| Formula | Space group | System | observed | Method | Remark | Result |
|---|---|---|---|---|---|---|
| scheelite-type yttrium orthovanadate | - | H<sub>O</sub> center, doped with 12.5% hydrogen | - | BEEF-vdW | - | net spin moment of the cell 1 μB; largest spin moment on one atom 0.894 μB |
| rhombohedral Cd<sub>3</sub>Zn<sub>4</sub>Se<sub>7</sub> | R3, No. 146 | Hg<sub>Cd</sub> center, on 1 of 6 sublattice sites | - | DFT (r2SCAN) | - | lattice constant a 10.96 Å; lattice constant c 10.17 Å; mean distance from the doped site to its 4 nearest neighbours 2.664 Å; change in volume per atom 0.150 % |
| trigonal B<sub>4</sub>P<sub>3</sub>As | P3m1, No. 156 | neutral P<sub>B</sub> center (site 1 of 4), 32-site supercell, all Δμ = 0 relative to the elemental phases | - | rSCAN | doubtful: it includes the strain energy of another functional's geometry | formation energy 3.51 eV |
| triclinic La<sub>2</sub>Y<sub>3</sub>PdPt | P-1, No. 2 | - | - | PET-OMat-S (machine-learned potential) | - | formation energy -0.64 eV per atom |
| monoclinic YLu<sub>7</sub>C<sub>3</sub>N | Cm, No. 8 | - | - | PET-MAD-S 1.6 (machine-learned potential) | - | formation energy -0.68 eV per atom |
| tetragonal ZrW<sub>4</sub>Mo<sub>5</sub> | P4/mmm, No. 123 | (110) slab, 6.7 Å thin film | - | DFT (r2SCAN) | - | mean distance to the nearest neighbour 2.673 Å; distance between the film's outermost nuclei 4.828 Å; shortest distance between two atoms 2.618 Å |
| tetragonal Ru<sub>4</sub>Co<sub>4</sub>Cu<sub>8</sub>Al<sub>15</sub>Cd | I4mm, No. 107 | - | - | DFT (r2SCAN) | - | density of states within about 0.4 eV of the Fermi level 0.306 states/eV per atom; spin polarisation near the Fermi level -4.12 %; largest spin moment on one atom 0.670 μB |
| orthorhombic Hf<sub>3</sub>Ir<sub>3</sub>Co<sub>3</sub>AlIn<sub>2</sub> | Imm2, No. 44 | - | - | SevenNet-0 (machine-learned potential) | - | volume 16.0 Å³ per atom |
| tetragonal CaCu<sub>9</sub>Cd<sub>2</sub> | P4/mbm, No. 127 | (100) slab, 8.3 Å thin film | - | HISS | - | work function 4.29 eV |
| TiVNi2Ge4 | I4/mmm | - | - | MACE-MPA-0 (machine-learned potential) | - | shear modulus (Hill average) 33.92 GPa; Young's modulus (Hill average) 94.73 GPa; elastic constant C11 254.7 GPa; elastic constant C12 90.32 GPa; elastic constant C13 122.1 GPa; elastic constant C33 195.4 GPa |
| orthorhombic Sb<sub>2</sub>OS<sub>2</sub> (antimony oxysulfide) | Cmc2<sub>1</sub>, No. 36 | (100) slab, 5.8 Å thin film | - | hybrid DFT (HSE06) | doubtful: the cells may differ in a second way, such as a distortion that only some of them made, so their differences needn't come from the stated change | theoretical smallest direct gap 1.510 eV |
| trigonal Sc<sub>6</sub>Sn<sub>2</sub>O | P-3m1, No. 164 | - | - | DFT-PBEsol | - | density of states within about 0.2 eV of the Fermi level 1.175 states/eV per atom; shear modulus (Hill average) 53.28 GPa; Young's modulus (Hill average) 132.9 GPa; elastic constant C11 158.1 GPa; elastic constant C12 54.25 GPa; elastic constant C13 51.14 GPa |
| rhombohedral LaYAsSb | R3m, No. 160 | neutral V<sub>Sb</sub> center, 28-site supercell, all Δμ = 0 relative to the elemental phases | - | hybrid DFT (HSE06) | doubtful: it includes the strain energy of another functional's geometry | formation energy 3.09 eV |
| orthorhombic AlGa<sub>2</sub>N<sub>3</sub> | Cmc2<sub>1</sub>, No. 36 | (100) slab, 14.2 Å thin film | - | DFT (LDA) | - | ionization energy 6.24 eV |
| rhombohedral Cs<sub>3</sub>Rb<sub>2</sub>CuSb<sub>2</sub> | R-3m, No. 166 | - | - | hybrid DFT (HSE06) | - | theoretical band gap 1.53 eV |
| SrIn<sub>2</sub>SnO<sub>6</sub> | - | thin (11-20)-oriented layer, approximately 11 Å thick, indexed in the ordered unit cell, with S on the outermost O sites | - | DFT-PBEsol | - | theoretical band gap 1.61 eV |
| tetragonal BaIrNiAs<sub>2</sub> | I-4m2, No. 119 | (100) slab, 6.0 Å thin film | - | DFT-PBEsol | - | work function 3.46 eV |
| PbGeN₆Br₂ | Pm | - | - | DFT-PBEsol | - | volume 17.3 Å³ per atom |
| rhombohedral KCrSeTe | R3m, No. 160 | (11-20) slab, 7.9 Å thin film | - | hybrid DFT (HSE06) | - | theoretical band gap 0.79 eV |
| tetragonal AgCuAl<sub>2</sub>Te<sub>4</sub> | I-42m, No. 121 | (100) slab, 9.1 Å thin film | - | MACE-MPA-0 (machine-learned potential) | - | surface energy 0.61 J/m² |
| cubic Cu<sub>2</sub>P | Fm-3m, No. 225 | (111) slab, 9.4 Å thin film | - | DFT (r2SCAN) | - | work function 4.61 eV |
| tolbachite (CuCl2) | C2/m | sheet, 3 layers | - | DFT (LDA) | - | magnetic moment 0.33 μB per atom |
| LaRh3 | C2/m | Ir substituting for Rh (site 3 of 3), 1 in 27 | - | DFT (r2SCAN) | - | substitution energy -0.13 eV |
| elpasolite-type Cs<sub>2</sub>NaAlF<sub>6</sub> | - | (110) slab, 12.1 Å thin film | - | BEEF-vdW | - | electron affinity 2.44 eV |
| tetragonal WO<sub>3</sub> (tungsten trioxide) | P-42<sub>1</sub>m, No. 113 | Bi<sub>W</sub> center, doped with 12.5% bismuth | undoped WO3 (monoclinic): band gap = 2.6 eV (approximate value) | hybrid DFT (HSE06) | - | theoretical widest gap near the Fermi level 2.546 eV; theoretical gap between filled and empty levels 0.000 eV |
| Hf2TiInC | P2/m | Ga substituting for In, 1 in 6 | - | hybrid DFT (HSE06) | - | density of states within about 0.4 eV of the Fermi level 0.456 states/eV per atom |
| monoclinic Na<sub>2</sub>LiCa<sub>6</sub>N<sub>3</sub>Se<sub>3</sub> | C2/m, No. 12 | - | - | AK13 | - | hole mass (harmonic mean over directions) 0.684 m_e |
| W3SnS4Se4 | Pm | P substituting for S (site 1 of 4), 1 in 8 | - | rVV10 | - | density of states within about 0.4 eV of the Fermi level 0.348 states/eV per atom |
| rhombohedral ordered Zr<sub>0.75</sub>Ti<sub>0.25</sub>S<sub>2</sub> | R-3m, No. 166 | - | - | GW (G₀W₀@r²SCAN) | - | theoretical band gap 1.56 eV |
| tetragonal Mg<sub>4</sub>AuCu | I422, No. 97 | neutral Mg<sub>Cu</sub> center, supercell of 48 atoms | - | DFT (r2SCAN) | - | mean outward shift of the defect site's first shell of neighbours 0.108 Å; largest shift of a host atom 0.139 Å |
| K2NaCuF6 | Fm-3m | Hg substituting for Cu, 1 in 4 | - | optB88-vdW | - | net spin moment of the cell 7 μB; largest spin moment on one atom 1.045 μB |
| monoclinic Ru<sub>2</sub>CoNiGe<sub>4</sub> | Cm, No. 8 | - | - | PET-OMat-S (machine-learned potential) | - | formation energy -0.20 eV per atom |